Computed values

Compound	Functional	Remark	Result
Zr51Mo49 glass	DFT-r2SCAN	a learned potential made the glass; this method failed its lab check	total thermal conductivity k (100 K) 2.43 W/mK; total thermal conductivity k (150 K) 3.44 W/mK; total thermal conductivity k (200 K) 4.40 W/mK; total thermal conductivity k (250 K) 5.34 W/mK; total thermal conductivity k (400 K) 8.18 W/mK; total thermal conductivity k (500 K) 10.1 W/mK
amorphous SiO2-MgO-Y2O3 (34 mol% MgO and 6.4 mol% Y2O3, balance SiO2)	r²SCAN+rVV10	a learned potential made the glass; this method failed its lab check; its conductivities tend to be low	Allen-Feldman thermal conductivity at 300 K 0.899 W/mK; thermal diffusivity (300 K) 0.428 mm²/s